Computed values

dipotassium tungstate (K2WO4) in C2/m, monoclinic, (001) surface plane / band alignment in G0W0 (on r2SCAN's bands) (remark: about 1.5 eV less on a face of like energy) / min(HER margin, OER margin) at pH = 7 (G0W0, lowest-energy facet): 2.83 eV
CaBiO3 in P21/c, monoclinic, (010) surface plane / band alignment in G0W0 (on r2SCAN's bands) (remark: about 0.6 eV less on a face of like energy; the crystal distorts in a learned potential) / min(HER margin, OER margin) at pH = 7 (G0W0, lowest-energy facet): 0.19 eV
Er2MgSe4 in Pnma, orthorhombic, (101) surface plane, against: water / band alignment in G0W0 (on r2SCAN's bands) (remark: about 1.0 eV less on a face of like energy) / min(HER margin, OER margin) at pH = 7 (G0W0, lowest-energy facet): 1.00 eV
Na3SbSe3 in P213, (100) surface / band alignment in G0W0 (on r2SCAN's bands) (remark: about 0.3 eV more on a face of like energy) / min(HER margin, OER margin) at pH = 7 (G0W0, lowest-energy facet): 0.57 eV